Calculated properties

According to r²SCAN ΔSCF on r²SCAN+rVV10 geometries, a surface Ti atom (bonded to 5 O, and to Br of the adsorbate; 0.8 Å below the adsorbate-free surface's top heavy atom) beside intact adsorbed HBr on bare, unpassivated (101) surface of the anatase polymorph of TiO₂ (adsorbed at an areal density of 0.86/nm²) (remark: its lab check passed, but had no case like this; at best metastable, as a reacted form is lower; less sure for a transition metal in a compound) has an E_B(Ti 2p3/2) − E_B(substrate Ti 2p3/2) of -0.07 eV, a Ti 2p3/2 initial-state shift vs. the substrate line of -0.29 eV and a relaxation contribution to the Ti 2p3/2 chemical shift with respect to the substrate peak of 0.22 eV.